Simulation summary

amorphous SiO<sub>2</sub> with 4.1 OH/nm², reaction O-H* + HfCp2Cl2 → O-Hf(C5H5)2Cl* + HCl (HfCp2Cl2 = dichlorobis(cyclopentadienyl)hafnium) at a full inhibitor layer of acetic acid (bound by AcOH + OH* → C2H3O2* + H2O; 3.4 per nm²), less one molecule per cell,, 10 Pa gas pressure, 1.45 nm² cell by transition-state theory on ωB97M-V//r²SCAN+rVV10 (remark: not checked against measurements; an unconfirmed saddle; one patch of a glass that a learned potential made; the slab has a lower form; with estimated vibrations) => Arrhenius activation energy referenced to the adsorbed state at 250 °C 0.99 eV, log10 of the first-order rate constant for reaction of the adsorbed species, in s⁻¹, at 250 °C 1.8, log10(k_−1/s⁻¹) for the reverse step at 250 °C 11.8, log10 of the reactive sticking probability at 250 °C -6.6
native oxide of molybdenum, modeled as amorphous MoO<sub>3</sub> with 4.1 OH per nm², reaction Ru(tmm)(CO)3 → Ru(tmm)(CO)2* + CO (Ru(tmm)(CO)3 = tricarbonyl(trimethylenemethane)ruthenium) at a full inhibitor layer of 3-hexyne (bound by hexyne + H* → C6H11*; 2.7 per nm²), 10 Pa gas pressure, 1.46 nm² cell by transition-state theory on HSE06-D3(BJ)//r²SCAN+rVV10 (remark: not checked against measurements; an unconfirmed saddle; one patch of a glass that a learned potential made; with estimated vibrations) => Arrhenius activation energy referenced to the adsorbed state at 250 °C 2.09 eV, log10 of the first-order rate constant for reaction of the adsorbed species, in s⁻¹, at 250 °C -6.6, log10(k_−1/s⁻¹) for the reverse step at 250 °C 10.2, log10 of the reactive sticking probability at 250 °C -19.9